Calculated properties

## Hg$_8$S$_3$SeTe$_4$ (P3m1)
PET-OMat-S (machine-learned potential) results
bulk modulus: 39 GPa

## AsCdISr (R$\bar{3}$m)
r2SCAN+D3(BJ) results
direction-averaged hole mass m$_h$ (harmonic mean): 0.339 m0

## LiTi2C (R3m)
rMS-RPBEl results
average volume per atom: 15.6 Å^3/atom

## HfPd$_3$ (Pm$\bar{3}$m)
HSE06 results
lowest zone-centre optic mode frequency (negative when imaginary): 104.5 cm⁻¹

## Hg$_3$Se$_2$Te (P3m1)
PBEsol results
bulk modulus: 47 GPa

## Pt3Cu5 (R-3m)
HISS results
average volume per atom: 13.3 Å^3/atom

## O$_6$Ru$_2$Sr (P$\bar{3}$1m)
PBEsol results
lowest zone-centre optic mode frequency (negative when imaginary): 106.6 cm⁻¹

## Ag$_2$PbS$_2$Se$_2$Si (C2)
LDA results
computed bandgap energy: 0.56 eV

## AgAu$_2$Zn (P4/mmm)
TM results
average volume per atom: 16.1 Å^3/atom

## Y2Se2Te (Immm)
LDA results
formation energy from the elements: -1.75 eV atom⁻¹

## Br$_3$ClNa$_4$ (Amm2)
PBEsol results
remark: doubtful: the cell and its end members may not have kept one structure
mixing energy relative to NaBr and NaCl in the P42/mnm structure: 1.831 meV atom⁻¹

## FeGa$_5$La (P4/mmm)
PET-OMat-S (machine-learned potential) results
remark: not the ground state
G$_{VRH}$: 49.87 GPa
VRH Young's modulus: 121.9 GPa
elastic constant C$_{11}$: 142.5 GPa
elastic constant C$_{12}$: 23.88 GPa
elastic constant C$_{13}$: 48.97 GPa
elastic constant C$_{33}$: 130.1 GPa

## Li$_2$Rb$_2$Te$_4$Zr (C222)
WC results
computed bandgap energy: 1.50 eV

## MgNSc$_2$ (R$\bar{3}$m)
PBEsol results
θ$_D$^el: 534.0 K

## IrTi (Cmmm), (001) plane strained biaxially by +0.75%
r²SCAN results
lowest zone-centre optic mode frequency (negative when imaginary): 99.13 cm⁻¹

## BCo$_2$Ga$_2$La (P4/mmm), [100], [001] shear strain component = +1.12%
r²SCAN results
lowest zone-centre optic mode frequency (negative when imaginary): 112.6 cm⁻¹

## Cs$_2$NaP (P6$_3$/mmc)
PBEsol results
remark: doubtful
mean electronic dielectric constant ε$_∞$: 7.610
static refractive index n(0) averaged over directions: 2.759

## AuGaMg$_2$Se$_4$ (I$\bar{4}$2m), at 6 GPa
PET-OMat-S+D3(BJ) (machine-learned potential) results
remark: without LO-TO splitting
maximum zone-center phonon frequency (no LO-TO splitting): 344 cm⁻¹

## Au$_2$LaSb$_2$Sr (P$\bar{3}$m1)
vdW-DF-cx results
computed bandgap energy: 0.00 eV

## KO$_5$SbZr (C2/c)
r²SCAN results
average volume per atom: 15.8 Å^3/atom

## IrMo$_7$ (Pm$\bar{3}$)
PET-MAD-S 1.6 (machine-learned potential) results
lowest zone-centre optic mode frequency (negative when imaginary): 109.2 cm⁻¹

## F$_6$MgNa$_2$Zn (Fm$\bar{3}$m)
r²SCAN results
formation energy from the elements: -3.07 eV atom⁻¹

## Mo$_2$PtReS$_8$ (P$\bar{6}$m2)
r2SCAN+D3(BJ) results
lowest zone-centre optic mode frequency (negative when imaginary): 17.08 cm⁻¹

## AuIrO$_2$ (P6$_3$/mmc)
PBEsol results
elastic constant C$_{33}$: 320.1 GPa
elastic constant C$_{44}$: 28.25 GPa
Voigt-Reuss-Hill Poisson ratio ν$_{VRH}$: 0.395
aggregate compressional wave velocity V$_P$: 4.379 km/s
polycrystalline shear wave velocity: 1.826 km/s
θ$_D$^el: 262.0 K